We ran r2SCAN+rVV10 on NaBiS₂ (C2/c, No. 15) and found that its energy of formation is -0.88 eV/atom.